First-principles data

diamond (C), substitutional F atom, charge state +2, 1 unpaired electron, free-carrier scattering neglected by PBEsol (partly with r2SCAN force constants) + T-matrix and Boltzmann transport (remark: the same calculation in r2SCAN missed its lab check on dopants that give free carriers; leaves out scattering by the defect's spin or reorientation; from a small supercell, whose images affect the defect strongly; rough, as a distortion around the defect is nearly unstable; rough, as it relaxed to another structure than r2SCAN's; that move may be an artifact of one k-point) => threshold defect concentration (lowering the lattice thermal conductivity at 300 K by 10%) 2.1e+18 cm⁻³, threshold defect concentration (lowering the lattice thermal conductivity at 300 K by 50%) 2.7e+19 cm⁻³